Computed values

[PBEsol on HSE06 geometries] InGaZnO4 (P2/m), Cr on Ga's site, Ga and Zn ordered in rows, charge +2, spin 1/2, about Cs symmetry, nucleus: In with 6 O at 2.13 to 2.27 Å, 3.61 Å from the atom with the most spin, mean of 2 alike (remark: the sign means little, as η is near 1): NQCC of ¹¹⁵In = 151 MHz